ruthenium silicide RuSi [Pm-3m], helium trapped by the ruthenium vacancy, He next to 8 Si and 6 Ru | r2SCAN meta-GGA (remark: rough, from a coarse k-mesh) | relaxation volume: -1.9 Å³
bixbyite In2O3 [Ia-3], (Sn(In)–O(i)) defect complex, in its lowest form at each charge | r2SCAN meta-GGA (remark: not checked against measurements) | relaxation volume (charge +1, Fermi level at the valence band top): 6.7 Å³ | relaxation volume (charge +1, Fermi level at the conduction band bottom): 12.1 Å³ | slope of the formation energy with tensile biaxial strain in the (001) plane (charge +1, Fermi level at the valence band top, minimum over orientations): -98 meV/% | slope of the formation energy with tensile biaxial strain in the (001) plane (charge +1, Fermi level at the valence band top, maximum over orientations): -39 meV/% | slope of the formation energy with tensile strain under uniaxial stress along [110] (charge +1, Fermi level at the valence band top, minimum over orientations): -81 meV/% | slope of the formation energy with tensile strain under uniaxial stress along [110] (charge +1, Fermi level at the valence band top, maximum over orientations): 14 meV/%
wurtzite GaN [P63mc], S on N's site next to a vacancy of N, in its lowest form at each charge | DD-r²SCAN (remark: not checked against measurements) | relaxation volume (charge +1, Fermi level at the valence band top): 10.8 Å³ | relaxation volume (charge +1, Fermi level at the conduction band bottom): 16.9 Å³ | slope of the formation energy with tensile biaxial strain in the (001) plane (charge +1, Fermi level at the valence band top): -217 meV/% | slope of the formation energy with tensile strain under uniaxial stress along [100] (charge +1, Fermi level at the valence band top, minimum over orientations): -118 meV/% | slope of the formation energy with tensile strain under uniaxial stress along [100] (charge +1, Fermi level at the valence band top, maximum over orientations): -20 meV/%
zircon-type HfSiO4, (Si(Hf)–H(i)) defect complex, in its lowest form at each charge | HSE06 hybrid DFT (remark: not checked against measurements) | relaxation volume (charge -1, Fermi level at the valence band top): 9.2 Å³ | relaxation volume (charge -1, Fermi level at the conduction band bottom): 5.2 Å³ | slope of the formation energy with tensile biaxial strain in the (001) plane (charge -1, Fermi level at the valence band top): -190 meV/% | slope of the formation energy with tensile strain under uniaxial stress along [100] (charge -1, Fermi level at the valence band top, minimum over orientations): -117 meV/% | slope of the formation energy with tensile strain under uniaxial stress along [100] (charge -1, Fermi level at the valence band top, maximum over orientations): -65 meV/%
theta-Al2O3, (Ga(Al)–Vac(O)) defect complex, in its lowest form at each charge | r2SCAN meta-GGA (remark: not checked against measurements) | relaxation volume (charge -1, Fermi level at the valence band top): 2.7 Å³ | relaxation volume (charge -1, Fermi level at the conduction band bottom): -4.5 Å³
HfZrO4 [Pc], Sr on Hf's site next to Sr on Hf's site, an ordered alloy, in its lowest form at each charge | r2SCAN meta-GGA (remark: not checked against measurements) | relaxation volume (charge -2, Fermi level at the valence band top): 27.7 Å³ | relaxation volume (charge -2, Fermi level at the conduction band bottom): 23.5 Å³ | slope of the formation energy with tensile biaxial strain in the (001) plane (charge -2, Fermi level at the valence band top): -454 meV/% | slope of the formation energy with tensile strain under uniaxial stress along [100] (charge -2, Fermi level at the valence band top): -138 meV/%
monoclinic Ga2O3, (C(O)–Zn(Ga)) defect complex, in its lowest form at each charge | HSE06 hybrid DFT (remark: not checked against measurements) | relaxation volume (charge 0): 8.1 Å³
diamond cubic Si [Fd-3m], C on Si's site next to Te on Si's site, in its lowest form at each charge | HSE06 hybrid DFT | relaxation volume (charge +1, Fermi level at the valence band top): -6.0 Å³ | relaxation volume (charge +1, Fermi level at the conduction band bottom): -8.8 Å³ | slope of the formation energy with tensile biaxial strain in the (001) plane (charge +1, Fermi level at the valence band top): 46 meV/% | slope of the formation energy with tensile strain under uniaxial stress along [110] (charge +1, Fermi level at the valence band top, minimum over orientations): -35 meV/% | slope of the formation energy with tensile strain under uniaxial stress along [110] (charge +1, Fermi level at the valence band top, maximum over orientations): 78 meV/%
4H-SiC [P6_3mc], (Al(Si)–F(C)) defect complex, in its lowest form at each charge | r2SCAN meta-GGA (remark: not checked against measurements) | relaxation volume (charge +2, Fermi level at the valence band top): 6.7 Å³ | relaxation volume (charge +2, Fermi level at the conduction band bottom): 7.4 Å³ | slope of the formation energy with tensile biaxial strain in the (001) plane (charge +2, Fermi level at the valence band top): -218 meV/% | slope of the formation energy with tensile strain under uniaxial stress along [100] (charge +2, Fermi level at the valence band top, minimum over orientations): -114 meV/% | slope of the formation energy with tensile strain under uniaxial stress along [100] (charge +2, Fermi level at the valence band top, maximum over orientations): -62 meV/%
quartz (SiO2) [P3_221], (B(Si)–N(O)) defect complex, in its lowest form at each charge | DD-r²SCAN (remark: not checked against measurements) | relaxation volume (charge -1, Fermi level at the valence band top): -11.1 Å³ | relaxation volume (charge -1, Fermi level at the conduction band bottom): -31.8 Å³
rhombohedral LaAlO3 [R-3c], F on O's site next to a vacancy of La, in its lowest form at each charge | HSEsol (remark: rough, as the host's stress is far from linear; not checked against measurements) | relaxation volume (charge -1, Fermi level at the valence band top): -0.3 Å³ | relaxation volume (charge -1, Fermi level at the conduction band bottom): 1.4 Å³
zinc oxide ZnO, (Ag(Zn)–F(O)) defect complex, in its lowest form at each charge | DD-r²SCAN (remark: not checked against measurements) | relaxation volume (charge 0): 10.4 Å³ | slope of the formation energy with tensile biaxial strain in the (001) plane (charge 0): -102 meV/% | slope of the formation energy with tensile strain under uniaxial stress along [100] (charge 0, minimum over orientations): -29 meV/% | slope of the formation energy with tensile strain under uniaxial stress along [100] (charge 0, maximum over orientations): -27 meV/%
diamond-cubic Ge [Fd-3m], C on Ge's site next to S on Ge's site, in its lowest form at each charge | r2SCAN meta-GGA | relaxation volume (charge +1, Fermi level at the valence band top): -16.0 Å³ | relaxation volume (charge +1, Fermi level at the conduction band bottom): -8.6 Å³ | slope of the formation energy with tensile biaxial strain in the (001) plane (charge +1, Fermi level at the valence band top): 93 meV/% | slope of the formation energy with tensile strain under uniaxial stress along [110] (charge +1, Fermi level at the valence band top, minimum over orientations): -16 meV/% | slope of the formation energy with tensile strain under uniaxial stress along [110] (charge +1, Fermi level at the valence band top, maximum over orientations): 107 meV/%
cubic diamond (C), (O(C)–S(C)) defect complex, in its lowest form at each charge | DD-r²SCAN | relaxation volume (charge +1, Fermi level at the valence band top): 11.4 Å³ | relaxation volume (charge +1, Fermi level at the conduction band bottom): 12.3 Å³ | slope of the formation energy with tensile biaxial strain in the (001) plane (charge +1, Fermi level at the valence band top, minimum over orientations): -699 meV/% | slope of the formation energy with tensile biaxial strain in the (001) plane (charge +1, Fermi level at the valence band top, maximum over orientations): -399 meV/% | slope of the formation energy with tensile strain under uniaxial stress along [110] (charge +1, Fermi level at the valence band top, minimum over orientations): -374 meV/% | slope of the formation energy with tensile strain under uniaxial stress along [110] (charge +1, Fermi level at the valence band top, maximum over orientations): -125 meV/%
zinc-blende ZnS, (Al(Zn)–Vac(S)) defect complex, in its lowest form at each charge | r2SCAN meta-GGA (remark: not checked against measurements) | relaxation volume (charge -1, Fermi level at the valence band top): -18.6 Å³ | relaxation volume (charge -1, Fermi level at the conduction band bottom): -27.9 Å³ | slope of the formation energy with tensile biaxial strain in the (001) plane (charge -1, Fermi level at the valence band top, minimum over orientations): 21 meV/% | slope of the formation energy with tensile biaxial strain in the (001) plane (charge -1, Fermi level at the valence band top, maximum over orientations): 178 meV/% | slope of the formation energy with tensile strain under uniaxial stress along [110] (charge -1, Fermi level at the valence band top, minimum over orientations): -11 meV/% | slope of the formation energy with tensile strain under uniaxial stress along [110] (charge -1, Fermi level at the valence band top, maximum over orientations): 96 meV/%
monoclinic HfO2 [P2_1/c], (N(O)–Sn(Hf)) defect complex, in its lowest form at each charge | DD-r²SCAN (remark: not checked against measurements) | relaxation volume (charge -1, Fermi level at the valence band top): 4.7 Å³ | relaxation volume (charge -1, Fermi level at the conduction band bottom): 3.4 Å³ | slope of the formation energy with tensile biaxial strain in the (001) plane (charge -1, Fermi level at the valence band top): -21 meV/% | slope of the formation energy with tensile strain under uniaxial stress along [100] (charge -1, Fermi level at the valence band top): -71 meV/%